Simulation summary

r2SCAN predicts that SiC in P63 has a calculated least direct gap of 2.85 eV. Experimentally, SiC (cubic, F-43m) has a smallest direct gap of 6.0 eV (300 K).